Simulation summary

BaGdO<sub>3</sub> (barium gadolinium oxide) in R-3c, rhombohedral was studied in r²SCAN, where its formation energy equals -2.9 eV per atom. Within r²SCAN, CaAl<sub>12</sub>Si<sub>4</sub>O<sub>27</sub> in P-3, trigonal is found to have a formation energy of -3.2 eV per atom. SrBiO3 in R3 was studied in r²SCAN, where its formation energy equals -2.0 eV per atom. Within r2SCAN+rVV10, Ge<sub>2</sub>SiAs<sub>3</sub> in C2/m, monoclinic is found to have a formation energy of -0.1 eV per atom.